Simulation summary

According to rev-vdW-DF2//r2SCAN+rVV10, the reaction N-H* + SiH2Me2 → N-SiHMe2* + H2 (first ligand exchange) on β-Si3N4(0001) with 6.0 NH2 and 6.0 NH per nm² (1.50 nm² cell) (remark: r2SCAN+rVV10 missed its lab check on barriers) has an energy barrier relative to the adsorbed reactants of 1.50 eV, a ΔE‡ relative to separated reactants of 1.18 eV, a reverse activation barrier Ea,r with respect to the adsorbed products of 1.92 eV and an overall barrier for reaction and desorption, taken as the largest uphill energy difference from any earlier to any later state of 1.50 eV. At the r2SCAN+rVV10 level, the reaction Si3H8(g) → SiH(SiH3)2* + H* (dissociative adsorption) at two top atoms that face each other across a trough (bare Si and bare Si) on otherwise H-terminated Si(110) (1.25 nm² supercell) (remark: this method missed its lab check on barriers; the saddle may be that of another motion) shows an activation barrier relative to the adsorbed state of 0.02 eV, an apparent activation energy (TS relative to the separated reactants) of -0.32 eV, a reverse barrier height Eb,rev of 2.26 eV and a maximum uphill energy along the reaction pathway, from any state to any later one of 0.02 eV. At the r2SCAN+rVV10 level, the reaction La-O + CH3OH → La-OCH3 + H-O of one molecule with one La-O bond in a-La₂Si₂O₇ (one site selected for a low-lying transition state and product, d(La–O) = 2.16 Å, ∠La–O–La = 127° and 138° involving this bond, attacked La with 6 O neighbors, leaving O with 3 La) (remark: barely checked against measurements; a learned potential made the glass; other bonds change too; probably about 0.2 eV too low, to judge by coupled cluster on molecules; the search is unsure in glasses with a metal; the attacked bond doesn't fully break; the starting state may be no true minimum) shows a transition-state energy above the molecule's lowest state beside the bond of 0.76 eV. According to r2SCAN+rVV10, the reaction Br* + H* → HBr(g) (recombinative desorption) at two neighbouring rebonded atoms at a step's foot (Si-Br and Ge-H) on otherwise hydrogen-covered silicon (001)-(2×1) surface with SB steps in the rebonded configuration (4.73 nm² supercell) (remark: this method missed its lab check on barriers; a lower path may exist; no saddle was found) has a forward activation energy of 2.92 eV.